Crystal & Method & Remark & Interfacial work of separation [J/m2] \\
\hline
HfRu(110) (Pm-3m) on top of AlSb(110) (F-43m) & r²SCAN+rVV10 & this method failed a lab check: work of separation & 2.42 \\